Calculated properties

Within DFT (r2SCAN), Al3PAs2 [Pmm2] is found to have a cell volume per atom of 22.1 Å3/atom. Within DFT (r2SCAN), V2CuGa [P4/mmm] is found to have an intrinsic resistivity at 300 K of 16.8 μΩ-cm. Within MVS, ordered LaBr2I0.5Cl0.5 [Amm2] is found to have a theoretical E_gap of 3.08 eV. KLaZr2O6 [Imm2] was studied in GW (G0W0@PBEsol), where its theoretical minimum direct energy gap equals 5.473 eV. Within WC, KNaLiVSe4 [I-4] is found to have an electron band mass of 1.09 m0. Within vdW-DF-cx, 1T-TaS2 [P-3m1] is found to have a minimum optical phonon frequency ω_min at the Γ point (imaginary modes negative) of 228.6 1/cm. Ti2AgAl3 [Cmmm] (+0.75% biaxial strain in the (010) plane) was studied in DFT (PBEsol), where its D(E) averaged from about 0.2 eV below to about 0.2 eV above EF equals 0.503 states/eV per atom, its strain-induced change in total energy equals 1.170 meV per atom and its average in-plane stress (tensile positive) equals 1.526 GPa. Within DFT (r2SCAN), Ag2CaCl4 [C2/m] is found to have an E_form of -1.52 eV/atom. Within TASK, Ge2Si [I41/amd] (+2% biaxial strain in the (110) plane, other dimensions held) is found to have a theoretical E_gap of 0.93 eV. BeCuAgGeS4 [I-4] was studied in DFT (r2SCAN) (remark: doubtful), where its electron band mass equals 0.25 m0. PtSe2O8 [C2/m] was studied in r2SCAN+D3(BJ) (remark: doubtful: two programs disagree under rVV10), where its directional harmonic mean hole mass ⟨1/mh*⟩⁻¹ equals 4.187 m0. Cs6AgAuO2 [P-6m2] was studied in EV93, where its electron band mass equals 0.60 m0.